Simulation summary

When NbLaPb$_2$O$_6$ (C2/m, #12) is calculated with PBE, the shortest distance from Pb to its first shell of neighbours is 2.480 Å and the longest distance from Pb to its first shell of neighbours is 2.555 Å.
When NbPb$_2$ScO$_6$ (Amm2, #38) (+2% biaxial strain in the (001) plane) is calculated with PBEsol (remark: doubtful), the shortest distance from Pb to its first shell of neighbours is 2.369 Å.
We ran rev-vdW-DF2 on PbSnSTe (R3m, #160) (at 6 GPa) (remark: doubtful) and found that its shortest distance from Pb to its first shell of neighbours is 2.908 Å.